At the harmonic transition-state theory on RPBE//rev-vdW-DF2 level, the reaction Al(CH3CH(CH2)CH3)2Cl* → Al(CH3CH(CH2)CH3)2* + Cl* on Al-terminated Al3Ti(110) shows a log10 of the forward rate coefficient in s⁻¹ at 200 °C of 8.9, a log10 of the forward rate coefficient in s⁻¹ at 300 °C of 9.5, a log10 of the forward rate coefficient in s⁻¹ at 400 °C of 10.0, a 300 °C reverse rate constant per site at unit coverages, log10(k/s⁻¹) of 7.0 and a log10 of the reactive sticking probability at 300 °C of -9.8. According to r²SCAN on r²SCAN+rVV10 geometries, a C atom (in C4H4S; bonded to H and C, and to 3 Co of the surface) of reacted thiophene (rearranged) on bare Co(0001) (coverage 1.19 per nm²) (remark: other products may be lower) has a ground-state QTAIM charge of C of -0.44 e, a final-state partial charge on C from Bader analysis, including the charge of the core hole of -1.22 e and a Bader electrons gained by the adsorbate upon core-hole creation (overestimates the charge transfer) of 0.99. At the r²SCAN ΔSCF on HSE06 geometries level, a Si atom (bonded to 4 C at 1.84 to 1.89 Å; 1.8 Å from the defect's centre; 1.4 Å into the 4H-SiC from the interface at the C face (000-1) of 4H-SiC) at a C dangling bond (backed by three Si) (charge 0; spin moment 1 μB; 0.9 Å into the 4H-SiC from the interface at the C face (000-1) of 4H-SiC) in a stack of SiO2/4H-SiC (polar faces) (remark: atoms' shifts narrowly missed their lab check; one small model of the interface; the mean of any spin-split line; the frozen core made Si's shifts 12% too large in test molecules) shows a Si 2p XPS peak shift toward higher binding energy relative to the mean line inside defect-free 4H-SiC of -0.05 eV. According to r²SCAN+rVV10, SH on hydroxylated α-Al2O3(0001) with 15.3 bridging OH per nm² (molecular adsorption, coverage 0.73 nm⁻²) has a shortest bond length between an S atom of the adsorbate and an O atom of the surface of 2.50 Å, a shortest hydrogen bond donated by surface O-H groups, H···S distance of 2.63 Å and a maximum change in S–H bond length upon adsorption of -0.001 Å. At the r²SCAN+rVV10 level, rutile-structured TiO2 with Al-for-Ti and Cl-for-O substitutions (2 and 2, respectively, per 8-f.u. supercell) (most stable of the configurations tested, unstressed, monoclinic Cm) (remark: not checked against measurements) shows an effective coordination number of Al of 4.8, a largest Al displacement magnitude u_max from ideal positions of 0.36 Å, a largest O displacement magnitude u_max from ideal positions of 0.29 Å and a largest Cl displacement magnitude u_max from ideal positions of 0.09 Å. According to DD-PBE0 on HSE06 geometries, an arsenic-for-aluminum substitution in wurtzite aluminum nitride [P6_3mc] (charge +1, spin 1/2, about Cs symmetry, nucleus: Al with 4 N at 1.87 to 1.89 Å, 1.88 Å from the atom with the most spin, mean of 2 alike) (remark: this charge is never the stable one; the isotropic part lacks core polarization) has an isotropic component of the aluminum-27 hyperfine interaction of -6.13 MHz and a ²⁷Al anisotropic hyperfine constant b (A∥ = a + 2b) of 0.84 MHz. According to HSE06 hybrid DFT, a potassium interstitial defect in polar orthorhombic hafnia [Pca2_1] (remark: the carriers may be the host's own; a lower state may be missing; this method missed its lab check on levels) has a no-phonon line energy for hole trapping by the defect in charge state 0 of 4.80 eV, a reorganisation energy λ for hole capture by a centre of charge 0 of 1.27 eV, an average phonon energy ⟨ħω⟩ for hole trapping at a defect of charge 0 of 58 meV, a lower bound to the Huang-Rhys S factor for hole capture at a centre in charge state 0 of 22.0, a classical nonradiative hole-trapping barrier (defect charge 0 before capture) of 2.47 eV and an emission peak energy for radiative hole capture in charge state 0 of 3.54 eV. At the PBEsol ΔSCF on r²SCAN+rVV10 geometries level, an O atom (in C2H5O; bonded to C, and to Zn of the surface; accepting 2 H bonds from O) of reacted EtOH (split into C2H5O (on Zn) and H (on O)) on hydroxylated wurtzite ZnO(0001), with 5.6 bridging OH per nm² (coverage 0.92 per nm²) (remark: the slab has an unscreened polarization field; the slab's own field lowers the top's lines by roughly 0.2 eV against the substrate's; other products may be lower) shows an O 1s core-level binding energy (CLBE, from the surface's pre-adsorption vacuum level, aligned to one measured peak) of 534.16 eV and an O 1s core-level shift with respect to the substrate line of 0.63 eV. At the ωB97M-V//PBE0-D3(BJ) level, the gas-phase reaction SnMe2 → SnMe + Me (remark: spin-orbit coupling is treated only roughly) shows a bond dissociation energy at 298 K (as an enthalpy) of 230.8 kJ mol⁻¹, a ΔG_rxn at 298 K and 1 bar of 191 kJ mol⁻¹, a ΔG_rxn at 500 K and 1 bar of 162 kJ mol⁻¹ and a ΔG_rxn at 700 K and 1 bar of 133 kJ mol⁻¹. According to r²SCAN + harmonic transition-state theory, near-interfacial V_O in an amorphous HfO2/In3GaZn2O8 bilayer, both layers amorphous (2.9 Å into the amorphous In3GaZn2O8 from interface 1, total charge 0, reaction: the O vacancy + H2 → 2 H on its cations) (remark: one path at one site in one model; only H's modes are counted; no tunnelling; not checked against measurements) has a k_H/k_D for the reverse reaction at 125 °C of 2.0 and a k_H/k_D for the reverse reaction at 400 °C of 1.6. At the PBEsol + Landauer transport level, the Σ33 (714)[11-2] symmetric tilt grain boundary in bcc Mo (remark: the same calculation in r2SCAN missed its lab check) shows an ASR (area-specific resistance) of 0.778 fΩ m², a mean reflection coefficient for electrons of 49.1 % and a specific Landauer conductance (per unit area) of 0.6319 ×10¹⁵ S/m². According to r²SCAN+rVV10//rev-vdW-DF2, MoO2I2 on the Si-terminated (110) surface of Mo3Si (remark: the same calculation in rev-vdW-DF2 missed its lab check on binding energies) has a Gibbs free energy change on adsorption (harmonic) at 200 °C and 10 Pa of -2.68 eV, a Gibbs free energy change on adsorption (harmonic) at 300 °C and 10 Pa of -2.38 eV and a Gibbs free energy change on adsorption (harmonic) at 400 °C and 10 Pa of -2.07 eV. According to r²SCAN+rVV10, isopropoxodimethylaluminium adsorbed on a full inhibitor layer of (dimethylamino)trimethylsilane (bound by SiMe3(NMe2) → SiC5H14N* + ½ H2; 1.9 per nm²), less one molecule per cell, on bare Ru(0001) surface (1.57 nm² supercell) (remark: not checked against measurements) has an adsorption energy of the intact molecule, negative when bound of -2.30 eV. At the r2SCAN meta-GGA level, Ge (germanium) [Fd-3m] (pure shear stress on the (111) plane in the [1-10] direction) (remark: not checked against measurements) shows a γ_eng at τ_peak of 24.5 %. At the ωB97M-V//ωB97X-D3(BJ) level, the gas-phase dissociation SnMe3(CF3)⁻ → SnMe2(CF3) + CH3⁻ (remark: not checked against measurements; the ion is at best metastable; a dipole-bound anion wouldn't show in this basis) shows a 0 K dissociation energy of 2.86 eV. At the r2SCAN meta-GGA level, an O atom (bonded to 2 In and 2 Zn; 3.97 Å from the defect) at an O vacancy holding one H (charge -1; as H on metal; the missing O was bonded to 1 In and 3 Zn; nearest metals In at 1.9 Å, Zn at 1.9 Å, Zn at 2.3 Å, Zn at 2.4 Å and Zn at 3.6 Å) in non-crystalline In-Zn oxide of metal composition In:Zn = 1:2 (remark: not checked against measurements; a learned potential made the glass; it may ionize in a larger cell; metals trap two of the electrons, and in HSE06 such forms are almost never as stable as charge +1; without the cell's charged background, about 0.2 eV higher per unit of positive charge; with the core hole its sign may differ) shows an initial-state O 1s core-level shift (CLS) from the mean O binding energy in the defect-free film of -0.24 eV and an initial-state chemical shift of the O 1s XPS binding energy from the same atom's defect-free value of 0.05 eV.